Computed values

Task: estimate the ωB97M-V//r2SCAN+rVV10 result for the reaction C3H9OSi* + H* → C3H10OSi at a full inhibitor layer of (dimethylamino)trimethylsilane (bound by SiMe3(NMe2) + H* → SiC3H9* + C2H7N; 3.4 per nm²) on amorphous InGaZnO4 with 6.9 OH/nm² (1.16 nm² periodic slab model) (remark: r2SCAN+rVV10 missed its lab check on layers' densities and losses; one patch of a glass that a learned potential made; the saddle may be that of another motion; the slab has a lower form).
Answer: activation energy 1.59 eV

Q: What does HSE06+D3(BJ)//r2SCAN+rVV10 give for a 1T-PtSe2-monolayer-supported Co4 cluster (lowest-energy isomer identified, without surface reaction) (remark: the same calculation in r2SCAN+rVV10 missed its lab check; rests on an intact structure that is metastable against reacting with the surface; the program warned about an electronic state; the flat form isn't level)?
A: The energy released per atom when isolated adatoms aggregate into the cluster (positive if exothermic) is 0.40 eV.

Q: What does r2SCAN give for Sb on the Al site in corundum (alumina) (M_tot = 1 μ_B at q = -3, M_tot = 0 μ_B at q = -4, metastable state at q = -3) (remark: one charge is never the lowest (negative U); an unsure charge correction; the carrier changes its orbital on the way; such barriers missed their lab check, and real ones can be far lower)?
A: The classical thermal barrier for electron capture from the 1D configuration-coordinate model, starting charge state -3 is 0.13 eV and the Eb (Marcus), electron capture, q = -3 is 0.12 eV.

Task: estimate the r2SCAN result for polar o-Hf0.5Zr0.5O2 with 6.25% of the cations replaced by Gd and 1.56% of the O sites left vacant as compensation (Hf15Zr15Gd2O63 SQS (one configuration), (111) film strained biaxially by -1%, collective polarization reversal, anions crossing the cation planes, Pbcm-mediated) (remark: not checked against measurements).
Answer: polarization reversal barrier 148.7 meV per formula unit, energy of the switched state referenced to the as-built state, dopants staying on the same sites 7.2 meV per formula unit and half the switched polarization along c 66.5 μC cm⁻²

Task: estimate the PBEsol result for Y-substituted rutile TiO2 (8-f.u. supercell, 2 Y_Ti, 1 oxygen vacancy) (most energetically favorable configuration examined, (101) film epitaxially constrained to the RuO2 lattice, symmetry P1, ideal rutile parent-cell axes) (remark: not checked against measurements; the rutile cell is partly reconstructed; the cell is polar, so this may be a frozen ferroelectric's response; undoped rutile TiO2 comes out much too soft; includes local shifts around the defects).
Answer: ionic dipole moment per unit volume from formal charges 30.9 μC cm⁻²

Task: estimate the HSE06 result for missing O atom with H added, near the boundary of amorphous SiO2 on amorphous InGaZnO4 (a-InGaZnO4 side of interface 1, d = 3.3 Å) (remark: one site in one model; the passivant doesn't stay bonded at the defect; its depth differs with its charge).
Answer: total spin magnetisation in charge state +3 0.00 μ_B, nearest-neighbour distance of the H atom (H–O), q = +3 0.971 angstrom and net atomic charge on the H atom from IAO population analysis, charge state +3 0.41 e

Task: estimate the dielectric-dependent range-separated hybrid r2SCAN result for Bi_Se defect in a free-standing InSe monolayer.
Answer: stable charge state at midgap Fermi level -1 e, maximum stable charge state 1 e and most negative stable charge state -1 e

Q: What does PBEsol + transition-state theory with r2SCAN vibrations give for hafnium monosilicide (No. 62) (off-stoichiometric, +0.2 at.% Si) (remark: the same calculation in r2SCAN missed its lab check on diffusion in compounds; a lower path may exist)?
A: The activation energy for net-transport (not tracer) diffusion of Hf along the b axis at 300 °C is 3.50 eV, the log10 D_Hf (cm²/s) at 100 °C, ∥ b, net transport, not tracer is -52.7, the log10 D_Hf (cm²/s) at 300 °C, ∥ b, net transport, not tracer is -36.3 and the log10 D_Hf (cm²/s) at 400 °C, ∥ b, net transport, not tracer is -31.7.

Task: estimate the r2SCAN + T-matrix and Boltzmann transport result for a Mg interstitial defect in boron nitride (No. 216) (1×10²⁰ cm⁻³ of defects in the +2 charge state, neglecting phonon-carrier scattering) (remark: this method missed its lab check on dopants that give free carriers; the defect's scattering is probably a little low).
Answer: κ_lat at 300 K with boundary scattering (L = 20 nm) 48.3 W/(m·K), κ_lat at 300 K with boundary scattering (L = 100 nm) 99.5 W/(m·K) and κ_lat at 300 K with boundary scattering (L = 1000 nm) 163 W/(m·K)

Q: What does rev-vdW-DF2 give for pseudomorphic Cu on V(110) (remark: the same calculation in r2SCAN+rVV10 missed its lab check on wetting)?
A: The differential formation energy per atom of monolayer 1, unstrained bulk metal reference (wetting if negative) is -0.28 eV, the energy change per atom on transferring metal from its unstrained bulk to monolayer 2 is -0.02 eV, the energy change per atom on transferring metal from its unstrained bulk to monolayer 3 is 0.08 eV, the formation energy of the first monolayer per unit area, from the bulk metal and the bare substrate is -0.72 J/m2, the binding energy per atom of the first monolayer relative to free atoms (positive = bound) is 3.88 eV and the overlayer-to-subsurface energy difference per atom, E_sub − E_surf, for the first ML capped by one substrate layer is 0.79 eV.

Task: estimate the r2SCAN ΔSCF on r2SCAN+rVV10 geometries result for an F atom (in F5Mo; bonded to Mo; one of 2 alike) of the adsorbed product of the step MoF6 → MoF5* + F* on clean monoclinic HfO2(-111) slab (θ = 0.76 nm⁻²) (remark: not checked against measurements; the product may have lower forms).
Answer: F 1s CLS vs. Mo-bonded F in gas-phase MoF6 -3.27 eV, initial-state component of the F 1s binding energy shift with respect to F bound to Mo in gaseous MoF6 -1.99 eV and final-state component ΔE_final of the F 1s shift from F bonded to Mo in MoF6 gas -1.28 eV

Q: What does ωB97M-V//ωB97X-D3(BJ) give for the gas-phase dissociative ionization e⁻ + GeH2(iPr) → GeH2 + iPr⁺ + 2 e⁻ (remark: not checked against measurements)?
A: The thermochemical threshold at 0 K is 9.03 eV.